Computed values

With r2SCAN, we obtain for the point defect Ge_Mo in MoO3-II (1 of 8 replaced) (remark: doubtful: it includes the strain energy of another functional's geometry) an energy of substitution of 6.05 eV. Calculations on the (110) surface of MgV2Ir3 [P4/mmm] (9.9 Å film) with r2SCAN yield a γ_surf of 2.50 J/m^2.